1. InTeI, two-dimensional crystal: PW91 ionization energy 6.21 eV
2. ZrGe₂SiS₈ in C2/m: PBEsol density of states within about 0.4 eV of the Fermi level 0.180 states/eV per atom
3. Sc₂AgSn in F-43m, constrained to the Li₂AgSn lattice: PBE theoretical band gap 0.00 eV
4. CaCuH3 in Pm-3m: PBE lowest optical phonon at the zone centre (negative if imaginary) 152.3 cm⁻¹